Q: What does PET-OMAD-S (machine-learned potential) give for InGaAl2P4 (space group P-4m2)?
A: The volume per atom is 22 Å^3/atom.